Computed values

## SiH3SiH2 adsorbed on Ni/Si-terminated NiSi(010) (axes b < a < c)
rev-vdW-DF2 results
remark: this method missed its lab check; an adsorbate has partly split
formation energy relative to SiH4(g) and H2(g): -1.30 eV

## interstitial H near the interface of SiO2 on Si(001) under 1.5% biaxial tension, 8.2 Å into the Si from interface 1, bonded to 2 Si at charge +1, bonded to 1 Si at charge -1, Fermi level at the VBM of Si, against H2 molecules
HISS results
remark: one site in one model; not checked against measurements
formation energy (q = +1): 0.72 eV
formation energy (q = 0): 1.68 eV
formation energy (q = -1): 2.64 eV